Simulation summary

We ran LAK on hexagonal Ni2SnSb (P-6m2, no. 187) (biaxially strained by -1.2% in the (0001) plane) and found that its mean atomic volume is 17.7 Å3/atom.
When tetragonal HfTe (I4_1md, no. 109) is calculated with LAK, the mean atomic volume is 24.1 Å3/atom.